Crystal; System; Theory; Remark; Result
Si in place of an interfacial Ru atom in the RuAl(110)/Ti(0001) coincidence cell; substituting on the most compressed Ru site, solute coverage 1 atom/1.26 nm², coincidence of 10:18 surface cells, twist angle 5.3°, in-plane strain in Ti of -2.2% and -4.2%; r²SCAN; "not checked against measurements; an idealized interface, with no sites tried inside the Ti"; segregation energy E_seg (zero: solute substituting in bulk RuAl, negative: bound) 0.18 eV
Mn-for-Ru substitution at the Σ7 (321)[1̄11] STGB of CsCl-type RuAl; Γ = 1/1.00 atoms/nm²; r²SCAN; not checked against measurements; impurity segregation energy at the most favourable site with respect to a substitutional lattice site in bulk RuAl (negative = exothermic) -0.17 eV
Mn on the Ru site at the coincidence interface between RuAl(110) and O-terminated α-quartz SiO₂(0001); substitutional solute on the Ru sublattice at 2.5 Å from the interfacial plane, 1.26 nm² per solute, 10:6 supercell matching, rotation 0°, in-plane strain in SiO₂ of 1.1% and -1%; r²SCAN; "not checked against measurements; an idealized interface, with no sites tried inside the SiO2; the partner has distorted; the host has moments that may be an artifact; the interface was relaxed in a higher electronic state"; segregation energy E_seg (zero: solute substituting in bulk RuAl, negative: bound) -0.98 eV
P_Ru substitutional defect at the coincidence-site interface of RuAl(110) and cubic (3C) SiC(111) with Si termination; interfacial solute density of one atom per 1.64 nm², 13:20 surface cells in coincidence at 16.1°, SiC side strained by 0.8% and -1.3%; RPBE; "not checked against measurements; an idealized interface, with no sites tried inside the SiC"; impurity segregation energy at the most favourable site with respect to a substitutional lattice site in bulk RuAl (negative = exothermic) -0.85 eV